DFT results

We ran DFT (r2SCAN) on Cu at the Σ3(112)[1-10] symmetric tilt GB in fcc Rh (substitutional at Rh site, 5.65 solute atoms/nm²) and found that its smallest distance between an copper atom and any rhodium atom is 2.52 angstrom, its closest Cu-Cu approach is 2.69 angstrom, its Q_Bader of solute Cu is 0.18 e and its Δδ_n (normal expansion, relative to clean GB) is -0.13 angstrom.